Calculated properties

PET-OMat-S (machine-learned potential) predicts that Hg substituting for Zn in hexagonal zinc metatitanate (sublattice concentration 1/8) has an energy of substitution of 3.00 eV.
DFT-PBEsol predicts that Sr substituting for Ca in orthorhombic SnIn₈Ca₂ (Cmmm) (sublattice concentration 1/6) has an energy of substitution of 0.13 eV.
DFT-PBEsol predicts that Bi substituting for Sn (next to 2 Si and 2 Sn) in Sn4Ge3Si5 (Pm) (1 in 8) (remark: doubtful) has an energy of substitution of 0.71 eV.
DFT-PBEsol predicts that Bi substituting for Ta in GdTaO4 (P2/c) (1 in 4) has an energy of substitution of 7.62 eV.
r2SCAN+rVV10 gives Cd substituting for In in orthorhombic InAg₂Mg₈ (Imm2) (sublattice concentration 1/4) an energy of substitution of 0.11 eV.
hybrid DFT (HSE06) gives Pb substituting for Ag in monoclinic Ag₂GeS₃ (Cm) (sublattice concentration 1/12) (remark: doubtful: it includes the strain energy of another functional's geometry) an energy of substitution of 0.87 eV.
PET-OMAD-S+D3(BJ) (machine-learned potential) predicts that Ge substituting for Te in tetradymite-type Sb2SeTe2 (R-3m) (1 in 14) has an energy of substitution of 0.82 eV.
SOGGA gives P substituting for N in triclinic K₂N₂F (P1̄) (sublattice concentration 1/14) (remark: doubtful: it includes the strain energy of another functional's geometry) an energy of substitution of 0.74 eV.
r2SCAN-L gives P substituting for B in orthorhombic chromium tetraboride (Immm) (sublattice concentration 1/24) (remark: doubtful: it includes the strain energy of another functional's geometry) an energy of substitution of 1.75 eV.
DFT (r2SCAN) gives Au substituting for Ag (site 1 of 2) in tetragonal Ag₃PSe₄ (I4̄2m) (sublattice concentration 1/12) an energy of substitution of 0.61 eV.
hybrid DFT (HSE06) gives Br substituting for Se in a sheet of CdPSe₂S (sublattice concentration 1/12) (remark: doubtful) an energy of substitution of 0.76 eV.
r2SCAN+D3(BJ) gives Ge substituting for B in a sheet of AgBSe₂ (sublattice concentration 1/8) (remark: doubtful: it includes the strain energy of another functional's geometry) an energy of substitution of 0.66 eV.
HSE06+D3(BJ) gives Te substituting for Se in triclinic Zr₃S₅Se (P1) (sublattice concentration 1/4) (remark: doubtful: it includes the strain energy of another functional's geometry) an energy of substitution of 0.92 eV.
MACE-MPA-0 (machine-learned potential) gives Pb substituting for Ba in orthorhombic CuScBaTe₃ (Cmcm) (sublattice concentration 1/6) an energy of substitution of 3.13 eV.
PET-OMAD-S (machine-learned potential) predicts that As substituting for Nb in A15 Nb3Ge (Pm-3n) (1 in 24) has an energy of substitution of 0.14 eV.
DFT (r2SCAN) gives P substituting for N (site 2 of 2) in hexagonal Ta₅CN₄ (P6̄m2) (sublattice concentration 1/16) an energy of substitution of 3.04 eV.